Q: What does r2SCAN+rVV10 give for one Kr atom in Al2SiO5 glass (at one cell's bottleneck, in a ring of 3 Al, 4 Si and 7 O atoms, centred 0.95 Å from the nearest atom of the undisturbed glass, closest contact Kr to Al 2.56 Å, at the transition state) (remark: a learned potential made the glass; bonds of the glass change)?
A: The net Bader charge of the krypton atom is 0.00 e, the largest atomic displacement u_max (glass atoms only) is 2.00 Å, the glass strain energy is 2.65 eV and the strain energy not recovered on removing the gas is 0.17 eV.

Q: What does r2SCAN+rVV10 give for one Kr atom in amorphous Ga2O3 (at one cell's bottleneck, in a ring of 6 Ga and 6 O atoms, centred 1.96 Å from the nearest atom of the undisturbed glass, closest contact Kr to O 2.52 Å, at the transition state) (remark: a learned potential made the glass; bonds of the glass change; the barrier is only a lower bound for its path; a lower path may be missing)?
A: The net Bader charge of the krypton atom is 0.00 e, the largest atomic displacement u_max (glass atoms only) is 1.53 Å, the glass strain energy is 3.14 eV and the strain energy not recovered on removing the gas is 1.71 eV.